Simulation summary

Task: estimate the r2SCAN with HSE06 band edges result for a Pb substitutional on C (Pb_C) in 4H-CSi (2b site (1/3, 2/3, 0.44), under the growth conditions most favorable for the defect).
Answer: ΔE_f(q = +4) with the Fermi energy at the VBM 6.82 eV, ΔE_f(q = +3) with the Fermi energy at the VBM 6.75 eV, ΔE_f(q = +2) with the Fermi energy at the VBM 7.20 eV, ΔE_f(q = +1) with the Fermi energy at the VBM 7.96 eV, ΔE_f(q = 0) with the Fermi energy at the VBM 9.24 eV and ΔE_f(q = -1) with the Fermi energy at the VBM 12.70 eV